Calculated properties

DFT-LDA run on ordered In₀.₅Ga₀.₅Se (P3̄m1, trigonal), 2D form, 3 layers thick (remark: doubtful) finished: electron affinity χ = 4.90 eV
DFT (PBEsol) run on monoclinic ZrO2 (P21/c), (010) surface, 7.8 Å film (remark: doubtful: the cell's symmetry or starting geometry may have kept it from a lower structure) finished: ionisation energy = 3.65 eV
DFT (PBE) run on PtFe₃, (111) slab, approx. thickness 8 Å, Au instead of the outermost Pt finished: work function φ = 4.94 eV
LAK run on zirconium molybdate (ZrMo₂O₈), Nb substituting for Mo in a sheet, 25% Nb doping (remark: doubtful: the cells may differ in a second way, such as a distortion that only some of them made, so their differences needn't come from the stated change) finished: largest local magnetic moment (spin contribution) = 0.715 μB
rev-vdW-DF2 run on silicon (Si) (Ia3̄, cubic), (001) facet, H-terminated 13.3 Å slab finished: electron affinity χ = 4.16 eV
EAM (force field) run on CoAgCu (I4mm) finished: B0 = 131 GPa
DFT (PBE) run on VTaC2 (P4/mmm) finished: density of states within about 0.2 eV of the Fermi energy = 0.510 states/eV per atom, ⟨vF⟩ = 5.154 10⁵ m/s, isotropic shear modulus μ (Hill approximation) = 217.1 GPa, polycrystalline Young's modulus (Hill) = 527.3 GPa, elastic stiffness c11 = 598.0 GPa, elastic stiffness c12 = 211.3 GPa
rev-vdW-DF2 run on nickel aluminate (NiAl₂O₄) (Fddd, orthorhombic), neutral Ni vacancy defect, simulation box of 28 atoms finished: density of states within about 0.4 eV of the Fermi energy = 0.308 states/eV per atom, spin polarization near the Fermi level = -73.38 %, net spin magnetic moment per cell = 8.021 μB, largest local magnetic moment (spin contribution) = 1.804 μB